{"compound": "Si₇Ge", "space_group": "I-42m, No. 121", "method": "r2SCAN0", "calculated band gap [eV]": 1.78}